First-principles data

r2SCAN on r2SCAN+rVV10 geometries run on TiO2 glass, one He atom, most stable site in a single supercell, center 2.41 Å from the nearest unperturbed host atom, shortest guest–host distance d(He–O) = 2.46 Å (remark: not checked against measurements; a learned potential made the glass) finished: solution energy E_sol (gas-phase reference, negative = bound) = 0.19 eV
RPBE on r2SCAN+rVV10 geometries run on a shorted capacitor of tetragonal (P4mm) KNbO3 (001) between Au(001) electrodes, 17 cation planes thick, ending in NbO2, fcc Au strained to fit the film, abrupt single-domain model (remark: the same calculation in r2SCAN+rVV10 missed its lab check; sensitive to the k-mesh; carriers spilled into the film in r2SCAN+rVV10, so barriers and fields reflect a pinned band edge, not the interface; includes any change in the interface's bonding) finished: change in electron Schottky barrier height on polarization reversal (P away from minus toward the electrode) = 0.03 eV
r2SCAN meta-GGA run on amorphous In-Ga-Zn oxide (In:Ga:Zn = 3:2:1), Ga atom (bonded to 5 O at 1.80 to 2.06 Å), defect-free, quenched sample 2 (remark: such values missed their lab check; a learned potential made the glass) finished: quadrupole interaction constant C_Q of the ⁷¹Ga nucleus = -25.5 MHz, quadrupolar asymmetry = 0.68
DD-RSH-CAM run on ZrHfO4 (P-1), substitutional aluminum on the zirconium site, atomically ordered alloy (remark: this method missed its lab check) finished: (+1/-1) transition level above the valence band = 2.02 eV, (+1/-1) transition level below the conduction band = 4.49 eV
LAK on r2SCAN geometries run on amorphous indium zinc oxide with an atomic In:Zn ratio of 2:1, O atom (bonded to 3 In and 1 Zn at 1.94 to 2.26 Å), pristine, quenched model 1 (remark: such values missed their lab check; a learned potential made the glass) finished: ¹⁷O quadrupolar coupling constant C_Q = 2.59 MHz
rev-vdW-DF2 run on bare (111)-oriented copper surface, ordered monolayer of the phosphonic acid C6H6F9O3P (R-PO(OH)2 → RPO3H* + ½ H2, R = 1H,1H,2H,2H-perfluorohexyl) (remark: not checked against measurements; a small difference, which magnifies errors) finished: reaction energy per additional molecule as coverage goes from 2.60 to 3.04 nm⁻² (negative if favourable) = -3.4 eV, reaction energy per additional molecule as coverage goes from 3.04 to 3.64 nm⁻² (negative if favourable) = -1.8 eV
RPBE//rev-vdW-DF2 run on reaction Mo((CH3)3CN)2(N(CH3)2)* → Mo((CH3)3CN)2* + N(CH3)2* on Si-terminated tetragonal MoSi2(112) (remark: this method puts whole depositions too far uphill) finished: reaction energy E_rxn, non-interacting separate adsorbates = -0.71 eV
DFT-LDA run on ZB Al0.75Sc0.25N containing 50% gallium (cation basis), zero stress, one Ga24Sc12Al12N48 special quasirandom structure (SQS) (remark: not checked against measurements) finished: ΔE relative to wurtzite = 61.6 meV per formula unit
HSE06 hybrid DFT run on O vacancy near an interface of the Hf0.5Zr0.5O2/SiO2/Si(001) stack, 0.9 Å into the amorphous Hf0.5Zr0.5O2 from interface 3, the second interface of SiO2 with Hf0.5Zr0.5O2, at a site bonded to 1 Si + 2 Zr (remark: one site in one model; shallow levels aren't counted; includes a wider rearrangement of the stack; a lower structure may be missing) finished: preferred charge state for a Fermi level at the Si valence-band edge = 2 e, stable charge q with the Fermi energy at the bottom of the Si conduction band = 0.00 e
DFT (PBEsol) run on bare Si(001) slab with the (2×1) reconstruction, band of the Si-H stretch of SiH bonded to three Si (one mode per cell) at the reacting site after the step SiH3CH3(g) → SiH2CH3* + H* (at the two atoms of one dimer (bare Si and bare Si)), simulation cell of 2.4 nm² (remark: not checked against measurements; the product may have lower forms) finished: absolute IR intensity A per cell (E-field perpendicular to the surface) = 9.0 km/mol
ωB97M-V//ωB97X-D3(BJ) run on gaseous RuCl(CO), name: carbonylchlororuthenium (remark: not checked against measurements) finished: vertical detachment energy of the anion = 2.70 eV
r2SCAN meta-GGA run on N on O's site in amorphous InGaZnO4 of low density (5.53 g/cm³), at an O site originally bonded to Ga at 1.86 Å, Zn at 1.94 Å, In at 2.32 Å, In at 2.40 Å (remark: a learned potential made the glass; not checked against measurements, and a related check on crystals missed; a single hole may be bound too weakly; one site in one model) finished: (+1/0) donor level below the conduction band = 0.95 eV, (0/-1) acceptor level below the conduction band = 0.73 eV, (+1/0) donor level above the valence band = 0.51 eV, (0/-1) acceptor level above the valence band = 0.72 eV
transition-state theory on rev-vdW-DF2//r2SCAN+rVV10 run on Co (0001), bare, MoCl5 adsorbed on a full inhibitor layer of aniline (bound by aniline → C6H6N* + ½ H2; 2.0 per nm²), 1.47 nm² surface unit cell, gas-phase pressure of 10 Pa (remark: not checked against measurements; the inhibitors move aside, over an unknown barrier; with estimated vibrations) finished: log10 θeq of the intact molecule at 400 °C, neglecting reactions = 0.0
harmonic transition-state theory on rev-vdW-DF2 run on amidinate ligand loss from adsorbed Al(iPr-amd)(C2H5)2 to give Al(C2H5)2* and iPr-amd* on the mixed Al–Ni termination of NiAl(110), iPr-amd: N,N'-diisopropylacetamidinate (remark: this method missed its lab check on barriers; a much lower path may exist; DFT didn't follow the whole path) finished: 200 °C forward rate constant, log10(k/s⁻¹) = -1.7, 300 °C forward rate constant, log10(k/s⁻¹) = 0.3, 400 °C forward rate constant, log10(k/s⁻¹) = 1.7, log10 of the reverse rate coefficient in s⁻¹ per surface site at 300 °C, for unit coverages of the reacting species = -2.0, common logarithm of the reaction probability per molecule striking the surface from the gas at 300 °C = -10.6
DFT (PBEsol) run on fcc Al Σ67(972)/[-111] symmetric tilt GB (remark: the same calculation in r2SCAN missed its lab check) finished: GBE (grain boundary energy) = 0.526 J m⁻²
HSE06 hybrid DFT run on wurtzite CdSe (P63mc), magnesium interstitial defect, each chemical potential set to the energy per atom of the pure element (remark: a lower state may be missing; not checked against measurements) finished: formation energy with the Fermi level at midgap = -0.86 eV, equilibrium charge state for a mid-gap Fermi level = 2 e, defect formation energy ΔHD,q (q = +2, EF = EV) = -2.44 eV